DFT results

## tetragonal La3Cu (space group P4/mmm, no. 123)
PET-OMat-S (machine-learned potential) results
ΔEf: -0.1 eV atom⁻¹